DFT results

MgAl$_{2}$Se$_{4}$ in P$\bar{4}$2m, P222 site ordering by HSE => configurational energy (P$\bar{4}$2m ordering taken as zero) -0.058 meV per atom